DFT results

Compound, Symmetry, Method, Theoretical E_gap [eV], experimental value
Ti4ON4, I4/m, PBEsol, 0.0, -
orthorhombic Rb3CuSiTe4, P212121, r2SCAN, 1.6, -
orthorhombic SiTe2, Fdd2, HSE06, 2.0, -
Ba3Al6Si2O16, P1, HSE06, 6.1, -
cinnabar-type HgSe, -, DD-r2SCANH with spin-orbit coupling, 1.6, HgSe (F-43m): band gap = 0.0 eV (zero-gap material)
FePt2SbO8, P2, r2SCAN+U, 1.1, -
rhombohedral Na7LuSeS, R-3m, r2SCAN, 0.0, -
rhombohedral PtP2, R-3m, HSE06+D3, 0.0, -